Calculated properties

amorphous TiO2 with 4.1 OH per 100 Å² of surface, reaction O-H* + MoOCl4 → O-MoOCl3* + HCl, in-plane cell area 1.46 nm², pressure of the gas 10 Pa by transition-state theory on rev-vdW-DF2//r2SCAN+rVV10 (remark: not checked against measurements; one patch of a glass that a learned potential made; with estimated vibrations) → Arrhenius activation energy for desorption of the gaseous product at 250 °C 0.37 eV, log10(k_des/s⁻¹) of the gaseous product at 250 °C 12.4